Computed values

Crystal & Symmetry & Functional & Result \\
\hline
CdRb2O2 & P21/c & HSE & calculated Eg 2.44 eV \\
Ba5Ge3(112) & P4/ncc & r²SCAN & surface energy per unit area 0.46 J/m² \\